The (La_Al + H_i) complex in corundum (Al2O3) (charge -1, C1 symmetry, local vibrational mode: the 3rd highest of 3) was studied in r²SCAN, where its harmonic frequency equals 1231 cm⁻¹ and its vibrational wavenumber in the harmonic approximation using a cell with 80 sites and a single k point equals 1232 cm⁻¹.

Within r2SCAN+rVV10, the band of the scissor of NH2 bonded to Si (6 modes per cell) at the reacting site before the step N-MoF5* + NH3 → N-MoF4(NH2)* + HF (earlier: MoF6 binds at N-H and loses F as HF; one surface proton had also moved) on β-Si3N4(0001) covered with NH2 (6.0 nm⁻²) and NH (6.0 nm⁻²) (cell covering 1.5 square nanometres) (remark: such values missed their lab check in r2SCAN+rVV10) is found to have an ω_harm (intensity-weighted mean) of 1550 cm⁻¹ and a ν̃_harm with H replaced by ²H of 1159 cm⁻¹.

Within r2SCAN+rVV10, the band of the antisymmetric stretch of H bonded to two Si (one mode per cell) at the reacting site after the step H* + H* → H2(g) (with both atoms from the first of two neighbouring top atoms that aren't dimerised (SiH-H and SiH-H); each site atom also has an outer H) on (2×1) phase of H-covered Si(001) (cell covering 2.4 square nanometres) (remark: the product may have lower forms) is found to have a harmonic vibrational frequency of 1585 cm⁻¹ and a ν̃_harm with H replaced by ²H of 1127 cm⁻¹.

The (C_O + Nb_Hf) complex in baddeleyite-type HfO2 (charge +2, at a 3-fold site of O, C1 symmetry, local vibrational mode: the only one, mainly a stretch of O-C) was studied in r²SCAN (remark: its lab check passed, but had no case like this), where its harmonic frequency equals 960 cm⁻¹, its vibrational frequency in the harmonic approximation with the defect's C labelled as ¹³C rather than ¹²C equals 938 cm⁻¹ and its ¹⁸O-labelled mode wavenumber in the harmonic approximation (label replacing one ¹⁶O at 1.42 Å from the C of the defect) equals 943 cm⁻¹.

Within rev-vdW-DF2, the band of the skeletal bend at N bonded to two C and Hf (mixed with the skeletal bend at Hf bonded to three N and O; 2 modes per cell) at the reacting site after the step O-H* + Hf(NEtMe)4 → O-Hf(NEtMe)3* + HNEtMe on OH-terminated amorphous SiO2 (4.1 OH nm⁻²) (cell covering 1.5 square nanometres) (remark: such values missed their lab check in r2SCAN+rVV10; one small patch, and a learned potential made the glass; the product may have lower forms; less sure, as it couples to atoms that were held) is found to have an ω_harm (intensity-weighted mean) of 410 cm⁻¹.

Within PBEsol, the band of the Si-C stretch of CH3 bonded to Si (mixed with the wag of SiH2 bonded to C and Ge; one mode per cell) at the reacting site after the step SiH3CH3(g) → SiH2CH3* + H* (at two bonded surface atoms (bare Ge and bare Ge)) on otherwise H-covered Ge(110) (1.4 nm² cell) (remark: the product may have lower forms) is found to have a harmonic vibrational frequency of 690 cm⁻¹.

Within HSE06 at r2SCAN's lattice, the (Si_Ga + H_i) complex in wurtzite GaN (charge 0, Cs symmetry, local vibrational mode: the highest of 11, mainly a stretch of Si-H) is found to have a harmonic frequency of 1764 cm⁻¹.

Interstitial N in 4H-SiC (space group P63mc) (4H polytype, charge 0, Cs symmetry, local vibrational mode: the 3rd highest of 4) was studied in PBEsol at r2SCAN's lattice, where its harmonic frequency equals 1018 cm⁻¹.

gaseous GeF2 (name: difluorogermylene) was studied in ωB97X-D3(BJ), where its ω_harm (mode 1 of 3, numbered by increasing wavenumber) equals 264 cm⁻¹, its ω_harm (mode 2 of 3, numbered by increasing wavenumber) equals 671 cm⁻¹ and its ω_harm (mode 3 of 3, numbered by increasing wavenumber) equals 699 cm⁻¹.

N on Se's site next to interstitial H in zinc-blende ZnSe (space group F-43m) (charge 0, C3v symmetry, local vibrational mode: the 3rd highest of 4, 2-fold degenerate) was studied in r²SCAN, where its harmonic frequency equals 514 cm⁻¹, its vibrational wavenumber in the harmonic approximation using a cell with 64 sites and a single k point equals 514 cm⁻¹, its wavenumber ν̃ in the harmonic approximation for ²H on the defect's H site equals 478 cm⁻¹ and its harmonic wavenumber after ¹⁴N → ¹⁵N isotopic substitution at the defect N atom equals 500 cm⁻¹.

The band of the Al-F stretch of F bonded to Al (one mode per cell) on AlN(10-10), with one F on each top Al and one H on each top N (cell covering 0.9 square nanometres) was studied in PBEsol, where its harmonic vibrational frequency equals 818 cm⁻¹.

Within ωB97X-D3(BJ), gaseous GaOI (name: iodooxogallium) is found to have an ω_harm (mode 1 of 4, numbered by increasing wavenumber) of 141 cm⁻¹, an ω_harm (mode 2 of 4, numbered by increasing wavenumber) of 141 cm⁻¹, an ω_harm (mode 3 of 4, numbered by increasing wavenumber) of 278 cm⁻¹ and an ω_harm (mode 4 of 4, numbered by increasing wavenumber) of 965 cm⁻¹.

Within HSE06 at r2SCAN's lattice, the (Sn_Ge + H_i) complex in zincblende Si0.5Ge0.5 (an ordered alloy, charge -1, C3v symmetry, local vibrational mode: the 2nd highest of 4, a bend or wag of H across its bond to Si, 2-fold degenerate) (remark: the cell may be too small) is found to have a vibrational wavenumber in the harmonic approximation using a cell with 64 sites and a single k point of 840 cm⁻¹.

B on Si's site next to F on O's site in HfSiO4 (space group I41/amd) (charge 0, Cs symmetry, local vibrational mode: the highest of 3) was studied in r²SCAN (remark: its lab check passed, but had no case like this), where its harmonic frequency equals 1215 cm⁻¹, its harmonic vibrational frequency with the defect's ¹¹B replaced by ¹⁰B equals 1256 cm⁻¹ and its ¹⁸O-labelled mode wavenumber in the harmonic approximation (label replacing one ¹⁶O at 1.39 Å from the B of the defect) equals 1208 cm⁻¹.

Within ωB97X-D3(BJ), gaseous FeOBr2 (name: dibromooxoiron) is found to have an ω_harm (mode 1 of 6, numbered by increasing wavenumber) of 87 cm⁻¹, an ω_harm (mode 2 of 6, numbered by increasing wavenumber) of 90 cm⁻¹, an ω_harm (mode 3 of 6, numbered by increasing wavenumber) of 97 cm⁻¹, an ω_harm (mode 4 of 6, numbered by increasing wavenumber) of 255 cm⁻¹, an ω_harm (mode 5 of 6, numbered by increasing wavenumber) of 416 cm⁻¹ and an ω_harm (mode 6 of 6, numbered by increasing wavenumber) of 994 cm⁻¹.